Task: estimate the rev-vdW-DF2 result for the reaction Al(N(CH3)2)(Me-amd)* → Al(Me-amd)* + N(CH3)2* on Al/Cu-terminated η2-CuAl(001) (axes b < c < a) (Me-amd: N,N'-dimethylacetamidinate) (remark: this method puts whole depositions too far uphill).
Answer: ΔE of reaction with adsorbates at infinite separation 0.38 eV